crystal & space group & system & method & remark & result & experiment \\
\hline
TiV2Tc2Co & Pmma & - & r2SCAN & - & K0 226 GPa & - \\
MgBeF4 & P3121 & (0001) surface plane & r2SCAN+rVV10 & - & surface energy per unit area 0.64 J/m² & - \\
LaIr3B2 & P6/mmm & - & r2SCAN+rVV10 & - & magnetic moment 0.00 μB per atom & - \\
OsC2O2I2 & Fdd2 & - & HSE06 & - & theoretical bandgap energy 2.93 eV & - \\
ZnSO4 & Pnma & - & HSEsol & - & theoretical smallest direct band-gap energy Eg,dir 6.39 eV; density 3.98 g/cc; energy relative to the most stable decomposition products -47 meV atom⁻¹ & density = 3.8 g/cm³ (orthorhombic, 298 K) \\
Yb6Ni16Si7 & Fm-3m & - & r2SCAN & the magnetic order is undecided & maximum local moment m_max 0.47 μ_B; magnetic polarization J 0.00 T; magnitude of the spin polarisation P at the Fermi energy 0.00 %; energy change from FM to the most stable non-FM ordering -2 meV per magnetic atom & - \\
CsAg2VSe3S & Ama2 & - & r2SCAN & - & E_f -0.78 eV/atom & - \\
Li3CaMgPN4 & P21/m & (110) surface & r2SCAN & - & surface energy per unit area 1.01 J/m² & - \\
TmHfN2 & P63/mmc & neutral N vacancy & r2SCAN & 4f moments left out & change in net spin moment caused by a single vacancy -2.8 μ_B & - \\
Hg2CdSeS2 & Cmc21 & (100) surface plane & HSE06, as a correction to r2SCAN+rVV10 & - & IP (HSE06, most stable facet) 5.48 eV; electron affinity (EA) from the HSE06 hybrid functional 4.60 eV & - \\
Zr4ON3 & R-3m & - & r2SCAN & - & density 7.27 g/cc; cohesion energy 7.09 eV/atom; density of states at the Fermi level 0.339 per eV per atom & - \\
Sc5AsSe4 & Immm & - & r2SCAN & - & shear elastic modulus 49 GPa; E-modulus 124 GPa & - \\
Ta3Hg2C2 & P-3m1 & - & r2SCAN & - & E_f -0.39 eV/atom & - \\
ordered Ge0.25Si0.75O2 & Cc & - & HSE06 & - & theoretical smallest direct band-gap energy Eg,dir 6.96 eV; theoretical band gap including spin-orbit coupling 6.75 eV & - \\
Ta2Co3Ge & P63/mmc & - & r2SCAN, from the Fermi surface & - & average Drude plasma frequency 2.13 eV & - \\
TaSbO5 & Cc & - & HSE06 & - & theoretical bandgap energy 4.19 eV & - \\